First-principles data

* ZrSe3, atomically thin sheet: SCAN ionization potential 5.68 eV
* GeBiSbSe4, atomically thin sheet: DFT (r2SCAN) ionization potential 5.55 eV
* AmOBr, atomically thin sheet: rev-vdW-DF2+U+SOC ionization potential 6.34 eV
* Hg6TeS3Se2, atomically thin sheet, under an in-plane biaxial strain of +1.6%: DFT (LDA) (remark: doubtful) ionization potential 5.65 eV
* WMoO6, atomically thin sheet, under an in-plane biaxial strain of -0.8%: DFT (PBEsol) (remark: doubtful) ionization potential 8.19 eV
* InSe, atomically thin sheet, ε_xx = +1.6%, other strain components zero, x ∥ shortest lattice vector: vdW-DF-C09 ionization potential 5.83 eV
* Ge2S3Se, sheet: DFT (LDA) ionization potential 6.08 eV
* SnGeO4, atomically thin sheet: DFT (r2SCAN) ionization potential 8.77 eV
* PtO2, atomically thin sheet: DFT (PBEsol) ionization potential 6.88 eV
* SnS2, atomically thin sheet, under an in-plane biaxial strain of +1%: SCAN ionization potential 7.19 eV
* Ga2Te3, atomically thin sheet, cell parameters taken from Sb2Te3: PBEsol+D3 ionization potential 5.00 eV
* BiOI, atomically thin sheet, under an in-plane biaxial strain of +1.5%: DFT (PBEsol) ionization potential 6.40 eV
* GeBiSbTe4, atomically thin sheet: DFT (LDA) (remark: doubtful) ionization potential 5.35 eV
* ScGeBiTe4, atomically thin sheet, under an in-plane biaxial strain of +1%: mTASK (remark: doubtful) ionization potential 6.06 eV
* ZrSnS2Se2, sheet, -1% biaxial strain in its plane: DFT (r2SCAN) (remark: doubtful) ionization potential 6.35 eV
* CrOCl, atomically thin sheet, uniaxially strained in-plane by +1%, normal to a shortest lattice vector: PBEsol+U ionization potential 6.93 eV
* CoCrS2Br2, atomically thin sheet, uniaxial ε = -1% along the shortest lattice translation: DFT (LDA) ionization potential 5.74 eV
* Ge2Bi2S5, atomically thin sheet: TASK ionization potential 5.80 eV
* BiSbSeTe2, atomically thin sheet: DFT (r2SCAN) (remark: doubtful) ionization potential 5.78 eV
* W3MoS7Se, atomically thin sheet: SCAN (remark: doubtful) ionization potential 5.83 eV
* Pt3S2Te2Se2, atomically thin sheet, under an in-plane biaxial strain of +2%: PBE0@PBE ionization potential 6.02 eV
* PbI2, sheet: DFT (LDA) ionization potential 6.38 eV
* SnZnSe2, sheet: DFT (PBEsol) (remark: doubtful) ionization potential 5.28 eV
* Pb2SeTe, atomically thin sheet: DFT (r2SCAN) (remark: doubtful) ionization potential 4.47 eV